Calculated properties

At the r2SCAN0 level, trigonal Ca1 F6 Na1 Nd1 (space group P3, trigonal) shows an enthalpy of formation of -4.17 eV/atom.
At the r²SCAN level, orthorhombic Fe1 Ge1 Na1 (space group Pmmn, orthorhombic) shows a maximum local moment m_max of 2.84 μ_B, a μ0M of 0.00 T, a Fermi-level spin polarization magnitude of 0.00 % and a lowest energy among non-FM spin configurations, referenced to FM of -167 meV per magnetic atom.
According to r²SCAN, tetragonal Mn8 Sn5 Ti7 (space group I-4m2, tetragonal) has a maximum local moment m_max of 3.54 μ_B, a μ0M of 0.55 T and a Fermi-level spin polarization magnitude of 25 %.
At the r²SCAN level, triclinic Ga6 Se1 (space group P-1, triclinic) shows a D_calc of 5.55 g/cm³, an energy relative to competing phases of 60 meV/atom, a cohesive energy of 2.93 eV/atom and a D(EF) of 0.19 per eV per atom.
According to r²SCAN, LiMgGaAlPbBi (space group Pm) has a volume per atom of 25.0 Å³/atom.
According to r²SCAN, Cu3VO6 (space group P-1) has a maximum local moment m_max of 0.91 μ_B, a μ0M of 0.16 T and a lowest energy among non-FM spin configurations, referenced to FM of -43 meV per magnetic atom.
According to r²SCAN, monoclinic Ba2 Ga1 Ge2 K2 (space group Pm, monoclinic) has a calculated E_gap of 0.00 eV.
At the r2SCAN+U+rVV10 level, Bi2CoO5 (space group Cmc21) shows a maximum local moment m_max of 2.87 μ_B, a μ0M of 0.00 T and a lowest energy among non-FM spin configurations, referenced to FM of -252 meV per magnetic atom.
According to HSE, monoclinic Ga1 N4 Sc1 Zn1 Zr1 (space group Pc, monoclinic) has a calculated E_gap of 3.90 eV.
At the r2SCAN+rVV10 level, triclinic Ga1 In1 Pt1 Se5 (space group P-1, triclinic) (no spin) shows an enthalpy of formation of -0.50 eV/atom.
At the hybrid HSE06, Reuss's bound at 300 K level, rhombohedral N2 W1 Zn1 (space group R3m, rhombohedral) shows a HSE06 bulk modulus (Reuss average) at room temperature of 272.2 GPa.
According to r²SCAN, cubic Ca2 Fe2 O7 (space group Fd-3m, cubic) has a magnetization M of 0.54 μ_B/atom.